Calculated properties

1. rock-salt barium oxide: DFT (r2SCAN) (remark: doubtful: two programs disagree under PBEsol) coefficient of linear expansion at room temperature averaged over the three principal axes 14.38 ppm/K; vs measured: linear thermal expansion coefficient 12.8 10⁻⁶/K (NaCl type, mean coefficient on heating, labelled alpha-1000)
2. ordered Ga$_{2}$S$_{2}$Te$_{0.5}$Se$_{0.5}$ in Imm2, no. 44: DFT-PBEsol (remark: doubtful: the k-mesh, or the interpolation on it, may be too coarse) coefficient of linear expansion at room temperature averaged over the three principal axes 8.816 ppm/K, Grüneisen parameter at room temperature 0.484